Calculated properties

MnCoGa2 in P4/mmm; DFT (r2SCAN); mean Mn Bader volume 12.6 Å^3; mean Co Bader volume 12.0 Å^3; mean Ga Bader volume 13.3 Å^3
VO$_{2}$Te in C2/m; r²SCAN+U+rVV10; mean V Bader volume 7.4 Å^3; mean O Bader volume 13.6 Å^3; mean Te Bader volume 29.6 Å^3
Ba$_{3}$SnP$_{3}$ (barium tin phosphide) in Pnma; r²SCAN+rVV10; mean Ba Bader volume 28.7 Å^3; mean Sn Bader volume 24.8 Å^3; mean P Bader volume 36.3 Å^3
ordered Zr$_{0.75}$Ti$_{0.25}$Co$_{2}$ in R3m; DFT (r2SCAN); mean Zr Bader volume 13.6 Å^3; mean Ti Bader volume 10.8 Å^3; mean Co Bader volume 14.0 Å^3